When RhAsS in Pmn21 is calculated with DFT (r2SCAN), the B_0 is 150 GPa.
When MoB3 in R-3m is calculated with DFT (r2SCAN), the B_0 is 279 GPa.
When Al2Ga2As3Sb in R3m (at the lattice parameters of Ga2Al2P3Sb) is calculated with PET-MAD-S 1.6 (machine-learned potential), the B_0 is 89 GPa.
We ran PET-OMat-S (machine-learned potential) on Al2PdRhFe2Hf2 in P-4m2 and found that its B_0 is 175 GPa.